Computed values

When C₇H₆ClN₅Zn (space group P2₁/c) is calculated with r2SCAN+rVV10, the cell volume per atom is 11.6 Å^3/atom.

We ran r2SCAN meta-GGA on HfRh2IrB (space group P4/mmm) and found that its average QTAIM atomic volume of Hf is 12.7 Å^3, its average QTAIM atomic volume of Rh is 16.2 Å^3, its average QTAIM atomic volume of Ir is 18.7 Å^3 and its average QTAIM atomic volume of B is 5.7 Å^3.

When Ni₅Ge₂ (space group P6₃cm) is calculated with r2SCAN meta-GGA (remark: metallic, and in good metals electrons carry most of the heat), the B/G is 4.01, the speed of longitudinal sound waves is 5.38 km/s, the speed of sound (transverse waves) is 2.33 km/s, the Debye sound velocity vD is 2.63 km/s, the Debye temperature is 347 K and the theoretical minimum κL is 1.1 W m-1 K-1.

We ran r2SCAN+rVV10 on BiPd2F8 (space group C2/m) and found that its average QTAIM atomic volume of Bi is 17.1 Å^3, its average QTAIM atomic volume of Pd is 13.8 Å^3 and its average QTAIM atomic volume of F is 14.2 Å^3.

When InMnYTe₃ (space group Cmcm) is calculated with HSE06 hybrid DFT, the calculated energy gap is 1.47 eV.

When LiMgPdSn-type SnCoFeTi is calculated with r2SCAN meta-GGA, the reflectivity (450 nm) is 54 %, the reflectivity (550 nm) is 48 %, the reflectivity (633 nm) is 47 % and the reflectivity (650 nm) is 47 %.

We ran HSE06 hybrid DFT on SnCa₅Br₁₂ (space group C2/m) and found that its calculated band-gap energy (incl. SOC) is 4.08 eV.

When C₂H₉AgN₂O₂ (space group P2₁/c) is calculated with r2SCAN+rVV10, the effective electron mass in the b direction is 0.73 m₀, the electron effective mass me* at 3° from a is 0.80 m₀ and the electron effective mass at 3° from c* is 1.0 m₀.

When ZnCo(PO4)(OH) (space group P-1) is calculated with r2SCAN+U, the elastic tensor component C11 is 131 GPa, the elastic tensor component C12 is 39.1 GPa, the elastic tensor component C13 is 38.9 GPa, the elastic tensor component C22 is 143 GPa, the elastic tensor component C23 is 31.6 GPa and the elastic tensor component C33 is 77.7 GPa.

We ran r2SCAN meta-GGA on TaZrBiO₆ (space group P-31c) and found that its mean net atomic charge of Bi from Bader analysis is 2.10 e, its mean net atomic charge of Zr from Bader analysis is 2.66 e, its mean net atomic charge of Ta from Bader analysis is 2.99 e and its mean net atomic charge of O from Bader analysis is -1.29 e.

When AlZn₂Ca₂ (space group C2/m) is calculated with r2SCAN meta-GGA, the mean net atomic charge of Ca from Bader analysis is 1.32 e, the mean net atomic charge of Zn from Bader analysis is -1.34 e and the mean net atomic charge of Al from Bader analysis is 0.04 e.

We ran r2SCAN meta-GGA on CuGeSiP₃ (space group Cm) and found that its lightness in the CIE L*a*b* color space is 71, its CIELAB a* is 0.00, its b* is -2 and its C* is 2.